Simulation summary

Formula & System & Theory & Remark & Result \\
\hline
a-HfO$_{2}$ (6.7 OH/nm²) & Hf atom (in C4H13HfN2O; bonded to 2 N and O, and to 2 O of the surface) of the adsorbed product of the step O-Hf(NMe2)3* + H2O → O-Hf(NMe2)2(OH)* + HNMe2 (earlier: Hf(NMe2)4 binds at O-H and loses NMe2 as HNMe2), coverage 0.84 per nm² & HSE06 ΔSCF on r2SCAN+rVV10 geometries & its lab check passed, but had no case like this; one small patch, and a learned potential made the glass; its calibration, in a metal, may not carry over; the product may have lower forms; less sure for a transition metal in a compound & Hf 4f7/2 BE (vs. E$_{vac}$ of the adsorbate-free surface, one-point calibration to experiment) 20.30 eV \\
O vacancy with 2 N in place of 2 O beside it near the interface of orthorhombic HfO2(100) on amorphous SiO2 & 0.7 Å into the orthorhombic HfO2 from interface 1 & TASK & one site in one model; the defect moves or rebonds away from this site; includes a wider rearrangement of the stack; the same calculation in HSE06 missed its lab check & thermodynamic transition level (0/-2) with respect to the valence band maximum of orthorhombic HfO$_{2}$ 4.88 eV \\